DFT results

According to HSE06, K3LiO2 (Ibam) has a computed lowest direct bandgap of 3.47 eV and a ρ_calc of 2.37 g/cm^3.
At the r2SCAN+U level, MnBO3 (R-3, #148) shows an energy relative to the most stable decomposition products of 14 meV/atom.
At the r2SCAN+U level, Sr5FeCr2O8 (Pmmm, #47) shows a volume of 14.6 Å³/atom.
At the r2SCAN level, hexagonal Laves phase Mn2Co3Ge (P6_3/mmc, #194) shows a formation energy from the elements of -0.17 eV/atom.
According to PBE, CeMg4N4 (I4/m) has a net magnetization of 0.00 Bohr magnetons per atom.
At the r2SCAN+U level, Ca3Fe2Ge3O12 (Ia-3d, #230) shows a net magnetization of 0.00 Bohr magnetons per atom.
According to r2SCAN, TaMnSi (Pnma) has a volume of 13.9 Å³/atom.
At the r2SCAN+rVV10 level, RbNaTe (P4/nmm, #129) shows a ρ_calc of 3.57 g/cm^3, an energy relative to the most stable decomposition products of -47 meV/atom and a cohesive energy of 2.70 eV/atom.